Computed values

formula & space group & theory & remark & result \\
\hline
CsKSn₂O₃ & C2 & HSE06 hybrid DFT & without LO-TO splitting & highest-frequency Γ mode without LO–TO splitting 671 cm-1 \\
MoRh₃Ga₂ & P4/mmm & r2SCAN meta-GGA & - & lowest zone-center optical phonon frequency (negative if imaginary) 91.51 cm-1 \\